DFT results

silicon-doped tetragonal-phase ZrO2 (P42/nmc), doping level 3.12% of cation sites, fully relaxed, single Zr31SiO64 SQS / r²SCAN (remark: not checked against measurements) / shortest pseudocubic lattice parameter: 5.084 angstrom / intermediate pseudocubic lattice parameter: 5.084 angstrom / longest pseudocubic lattice parameter: 5.219 angstrom